Simulation summary

With HSE06, we obtain for GeSi3 (Fmm2) (-0.5% uniaxial strain along [001]) a calculated minimum direct energy gap of 0.865 eV.
In experiments on unstrained In0.5Ga0.5P (alloy, F-43m), the band gap is 1.98 eV. Calculations on ordered In₀.₅Ga₀.₅P (P3m1) (-1% uniaxial deformation along [11̄00]) with PBEsol yield a calculated minimum direct energy gap of 0.495 eV.